{"compound": "MgAg₆Ge", "space_group": "P4/mmm, no. 123", "method": "r2SCAN meta-GGA", "g(EF) [per eV per atom]": 0.32}
{"compound": "La₂Pt₄AgGe₃", "space_group": "P4̄m2, no. 115", "method": "r2SCAN meta-GGA", "unscreened intraband plasma energy [eV]": 4.21, "smallest eigenvalue of the unscreened plasma frequency tensor [eV]": 3.10, "energy of the lowest-lying plasmon [eV]": 13.16, "solar absorptivity of the opaque material [%]": 45, "visible light transmittance of a 10 nm film [%]": 33, "hyperbolic window width [eV]": 0.00}
{"compound": "CsNaPuF₆", "space_group": "P3̄1c, no. 163", "method": "r2SCAN meta-GGA", "saturation magnetization [T]": 0.23}
{"compound": "Ba₂ZnTe₂F₂", "space_group": "P4̄m2, no. 115", "method": "r2SCAN+rVV10", "formation enthalpy [eV per atom]": -2.58}
{"compound": "TiMoAuAl", "space_group": "Pmmm, no. 47", "method": "r2SCAN meta-GGA", "formation enthalpy [eV per atom]": -0.41}
{"compound": "CaAl₂Si₂O₇(OH)₂·H₂O", "space_group": "Pnma, no. 62", "method": "r2SCAN meta-GGA", "b-axis hole mass mh,b [m0]": 1.5, "c-axis hole mass mh,c [m0]": 2.9, "hole mass along the a-axis [m0]": 44}
{"compound": "Sc₇CI₁₂", "space_group": "R3, no. 146", "method": "r2SCAN+rVV10", "volume scaling exponent of the magnetic moment": 1.43, "B [GPa]": 21.9}
{"compound": "caesium hexafluorogermanate", "space_group": "Fm3̄m, no. 225", "method": "r2SCAN meta-GGA", "average net Bader charge per Cs atom [e]": 0.94, "average net Bader charge per Ge atom [e]": 2.78, "average net Bader charge per F atom [e]": -0.78}
{"compound": "Ba₆RhSe₂I₃", "space_group": "C2/m, no. 12", "method": "HSE06 hybrid DFT", "highest Rh on-site moment magnitude within atom-centered spheres [μB]": 0.14}
{"compound": "UFe₄P₁₂", "space_group": "Im3̄, no. 204", "measured": "saturation moment per atom = 0.112 μB (filled skutterudite, single crystal, 1.9 K, magnetisation reached at 3 T)", "method": "r2SCAN meta-GGA", "saturation magnetization [T]": 0.10}
{"compound": "CaLaPdGe₂", "space_group": "C2/m, no. 12", "method": "r2SCAN meta-GGA", "intraband plasma frequency [eV]": 2.61, "√⟨v_F²⟩ [×10⁵ m/s]": 3.64, "ρ0λ product [×10⁻¹⁶ Ω m²]": 28.3, "lowest plasma frequency ωp [eV]": 1.82, "max. plasma freq. [eV]": 3.32, "electrical resistivity times electron mean free path (ρ·λ) for transport along the best axis [×10⁻¹⁶ Ω m²]": 18.5}
{"compound": "Ba3PaO6", "space_group": "R-3", "method": "r2SCAN meta-GGA", "average Bader volume per Ba atom [Å³]": 26.7, "average Bader volume per Pa atom [Å³]": 15.8, "average Bader volume per O atom [Å³]": 18.3}